Simulation summary

compound	symmetry	case	method	calculated VBM–CBM gap [eV]	experiment
Y2S2Te	P-3m1, trigonal	-	HSE	2.44	-
ordered Si0.5Ge0.5	P-6m2, hexagonal	-	M06-SX	0.81	Si0.5Ge0.5 (alloy, amorphous): optical gap 1.43 eV (film, hydrogenated a-Si,Ge:H, about 50 at.% Ge, magnetron sputtered, Tauc plot)
Ca3PI3	Pmm2, orthorhombic	-	HSE	2.91	-
Mg4HgO5	C2/m	-	GGA-PBEsol	1.39	-
ThSeF2	Pmmn, orthorhombic	keeping the ThSF2 lattice	revM06	5.25	-
SrPt2ZnMg	I-4m2, tetragonal	-	HSE	0.00	-
SrTiP2O8	C2/m, monoclinic	-	mBEEF	3.09	SrTiP2O8 (phase not stated): optical gap 3.6 eV (UV absorption edge, UV-Vis absorption)
KTlS3	Cmc21, orthorhombic	strained +3.38% in shear between [001] and [010]	DFT-LDA	0.77	-
PbGe5	P63mc, hexagonal	-	HSE	0.00	-
LaTaNbRu3	I4/mmm, tetragonal	-	r2SCAN+SOC	0.00	-
TaRuIrRh	Pmmm, orthorhombic	-	HSE	0.00	-
LaCuOS	P4/nmm	-	WC	1.64	band gap 3.1 eV (298 K)